| compound | space group | method | result |
|---|---|---|---|
| CsSnIBr2 | P4/mmm | r²SCAN+rVV10 | hole effective mass mh* in the (001) plane 0.063 m_0; effective hole mass along the crystallographic c axis 0.030 m_0 |
| Tl3Y3SnS8 | R-3m | r²SCAN+rVV10 | hole effective mass mh* in the (001) plane 0.90 m_0; effective hole mass along the crystallographic c axis 0.23 m_0 |
| TbY3V4O16 | C222 | DFT-r2SCAN | mh* along b 3.5 m_0; effective hole mass along the crystallographic c axis 3.6 m_0; mh* (∥ a) 7.0 m_0 |
| Mn(AsF6)2 | P-1 | r²SCAN+U+rVV10 | m* of holes at 2° from the a-axis 28 m_0 |
| MgGeSb2 | I-42d | r²SCAN+rVV10 | hole effective mass mh* in the (001) plane 0.39 m_0; effective hole mass along the crystallographic c axis 0.18 m_0 |
| SrSb2Te4 | Cmcm | r²SCAN+rVV10 | mh* (∥ a) 0.24 m_0; mh* along b 0.35 m_0; effective hole mass along the crystallographic c axis 0.39 m_0 |
| Ba3PoSe2 | P-3m1 | r²SCAN+rVV10 | hole effective mass mh* in the (001) plane 0.81 m_0; effective hole mass along the crystallographic c axis 2.5 m_0 |
| C16H16FNO3 | P21 | r²SCAN+rVV10 | hole effective mass at 9° from [10−1] 6.4 m_0; mh* along b 13 m_0 |